Simulation summary

In experiments on Se (P3121), the cohesive energy is 2.35 eV per atom (sublimation energy). In experiments on Se (phase not stated), the density is 4.82 g/cm³ (one of two values). Se [P3̄m1, no. 164] was studied in r2SCAN+rVV10, where its density equals 5.48 g cm⁻³ and its atomization energy per atom equals 2.51 eV atom⁻¹.
Within r2SCAN meta-GGA, YCuTe₂ [P3m1, no. 156] is found to have a density of 6.00 g cm⁻³, an energy relative to competing phases of 29 meV per atom and an atomization energy per atom of 4.20 eV atom⁻¹.
Within vdW-DF3-opt2, BiB₄N₄ [P3̄, no. 147] is found to have a calculated bandgap energy of 0.00 eV.
CuZn₂O₃ [Pm, no. 6] was studied in r2SCAN meta-GGA, where its heat of formation equals -1.25 eV atom⁻¹.
the Co₂Rh(011) surface [Pnma, no. 62] was studied in DFT (PBEsol), where its electron work function equals 4.67 eV.
Within r2SCAN+DMFT at 600 K with a fixed double counting, paramagnetic, ZrNbFe₄ [F4̄3m, no. 216] (double counting: fixed, bands: r2scan, kelvin: 600) is found to have an Eg (DMFT, paramagnetic) of 0.0 eV, a maximum persistent local magnetic moment along one axis in the paramagnetic state (DMFT) of 0.76 Bohr magnetons and a largest equal-time local moment along one axis in DMFT of 1.97 Bohr magnetons.
Within r2SCAN meta-GGA, the Sc₃GeSe₂(001) surface [Immm, no. 71] is found to have a surface energy γ of 0.87 J m⁻².
ZrRuF₈ [P1̄, no. 2] was studied in r2SCAN+rVV10, where its atomic volume equals 13.1 Å³/atom.